We ran DFT (r2SCAN) on H on the O site (5-fold site) in Ca<sub>2</sub>ZrO<sub>4</sub> (Pbam, #55) (site fraction 1/16) and found that its substitution energy is 6.28 eV.

We ran DFT (r2SCAN) on Ti on the Y site in YZrN<sub>2</sub> (P4/mmm, #123) (site fraction 1/8) and found that its substitution energy is 0.49 eV.

We ran DFT (r2SCAN) on Se on the Te site (8-fold site) in Ni<sub>6</sub>SbTe<sub>2</sub> (I4mm, #107) (site fraction 1/8) and found that its substitution energy is -0.03 eV.

We ran rev-vdW-DF2 on S on the Se site in 2H-niobium diselenide (site fraction 1/16) and found that its substitution energy is -0.56 eV.

When Ga on the Sn site in SnGe<sub>3</sub>O<sub>8</sub> (P2/m, #10) (site fraction 1/4) is calculated with r2SCAN+D3(BJ), the substitution energy is 0.99 eV.

We ran r2SCAN+rVV10 on Pd on the In site in CuAu-ordered copper indium sulfide (site fraction 1/8) and found that its substitution energy is 2.03 eV.

When In substituting for Ge (9-fold site) in LaNi6Ge4 (P-6m2) (1 in 12) is calculated with r2SCAN+SOC (remark: doubtful: it includes the strain energy of another functional's geometry), the substitution energy is 1.01 eV.

When S on the Se site in cubic sodium tetraselenophosphate (I-43m, #217) (site fraction 1/16) is calculated with DFT (PBEsol), the substitution energy is -0.32 eV.

We ran DFT (r2SCAN) on Eu on the Sr site (next to 12 Rh and 6 Zn) in Sr<sub>2</sub>Rh<sub>5</sub>Zn<sub>5</sub> (Pmmm, #47) (site fraction 1/4) and found that its substitution energy is -0.36 eV.

When Re substituting for W in β-WB (Cmcm) (1 in 14) is calculated with DFT (PBEsol), the substitution energy is 0.60 eV.

When Cl on the Se site (next to 1 Mg and 3 Sc) in MgYSc<sub>4</sub>Se<sub>8</sub> (R3m, #160) (site fraction 1/16) is calculated with r2SCAN+SOC (remark: doubtful: it includes the strain energy of another functional's geometry), the substitution energy is 0.38 eV.

When Ru on the In site (6-fold site) in Pt<sub>2</sub>In<sub>3</sub> (P-3m1, #164) (site fraction 1/18) is calculated with PET-OMat-S (machine-learned potential), the substitution energy is 2.21 eV.

We ran DFT (r2SCAN) on Ag on the Au site in TiCo<sub>4</sub>Au (F-43m, #216) (site fraction 1/4) (remark: doubtful) and found that its substitution energy is 0.62 eV.

We ran DFT (PBEsol) on Ta substituting for Nb in ZrNbAlC (P63mc) (1 in 8) and found that its substitution energy is -0.04 eV.

We ran hybrid DFT (HSE06) on W on the vanadium site (site 1 of 2) in V<sub>3</sub>Mo<sub>5</sub> (P4/mmm, #123) (site fraction 1/12) and found that its substitution energy is 0.25 eV.

We ran r2SCAN+SOC on vanadium on the W site (next to 4 Ti and 10 W) in Ti<sub>2</sub>W<sub>7</sub> (P-3m1, #164) (site fraction 1/28) (remark: doubtful: it includes the strain energy of another functional's geometry) and found that its substitution energy is 0.21 eV.

When In on the Hg site in RbHgSbSe<sub>3</sub> (P2<sub>1</sub>/c, #14) (site fraction 1/4) is calculated with SCAN (remark: doubtful: it includes the strain energy of another functional's geometry), the substitution energy is -0.31 eV.

When B on the N site (next to 2 Hf and 4 Y) in Y<sub>4</sub>HfN<sub>5</sub> (I4/m, #87) (site fraction 1/15) is calculated with MACE-MPA-0 (machine-learned potential), the substitution energy is 4.02 eV.

When Cd substituting for Al in AgAuAl2O4 (P-6m2) (1 in 8) is calculated with r2SCAN-L (remark: doubtful: it includes the strain energy of another functional's geometry), the substitution energy is 6.91 eV.

When Cd on the Mg site in MgYZn (P31m, #157) (site fraction 1/9) is calculated with DFT (PBEsol), the substitution energy is -0.39 eV.

We ran MS0 on Cl on the O site (site 3 of 3) in double perovskite lanthanum zinc titanate (site fraction 1/24) (remark: doubtful: it includes the strain energy of another functional's geometry) and found that its substitution energy is 4.36 eV.

We ran r2SCAN+rVV10 on Cl on the B site (9-fold site) in Nb<sub>3</sub>B<sub>4</sub> (C2/m, #12) (site fraction 1/20) and found that its substitution energy is 5.23 eV.

When Nb substituting for Mn in MnAl12 (Im-3) (1 in 4) is calculated with hybrid DFT (HSE06), the substitution energy is -1.89 eV.

When Mg substituting for Ta in CuAl2-type Ta2Ni (I4/mcm) (1 in 16) is calculated with PET-MAD-S 1.6 (machine-learned potential), the substitution energy is 1.12 eV.

We ran optB86b-vdW on W substituting for Ti (next to 4 Co, 1 Ir and 9 Ti) in Ti4IrCo (P4/mmm) (1 in 16) (remark: doubtful: it includes the strain energy of another functional's geometry) and found that its substitution energy is 0.60 eV.

We ran optB88-vdW on Pb on the Sb site in Zr<sub>3</sub>Ti<sub>3</sub>GaSb<sub>2</sub> (P-62m, #189) (site fraction 1/6) (remark: doubtful: it includes the strain energy of another functional's geometry) and found that its substitution energy is 1.57 eV.

When Na on the Cd site in chalcopyrite cadmium tin phosphide (I-42d, #122) (site fraction 1/10) is calculated with BEEF-vdW, the substitution energy is 0.69 eV.

We ran r2SCAN+rVV10 on P on the N site (3-fold site) in ditungsten trinitride (W<sub>2</sub>N<sub>3</sub>) (P6<sub>3</sub>/mmc, #194) (site fraction 1/24) and found that its substitution energy is -0.09 eV.

When Au on the Cu site in MgPdCuO<sub>4</sub> (Imma, #74) (site fraction 1/4) is calculated with PET-OMat-S (machine-learned potential), the substitution energy is 1.90 eV.

We ran rev-vdW-DF2 on S on the O site (3-fold site) in Zn<sub>2</sub>WO<sub>4</sub> (C2/c, #15) (site fraction 1/16) (remark: doubtful: it includes the strain energy of another functional's geometry) and found that its substitution energy is 3.33 eV.

We ran N12 on S substituting for P in CuAl3P2Se2 (P-4m2) (1 in 8) (remark: doubtful: it includes the strain energy of another functional's geometry) and found that its substitution energy is 0.72 eV.

When Ga on the Al site in BaAgAlH<sub>6</sub> (F-43m, #216) (site fraction 1/4) is calculated with PET-OMat-S (machine-learned potential), the substitution energy is 0.80 eV.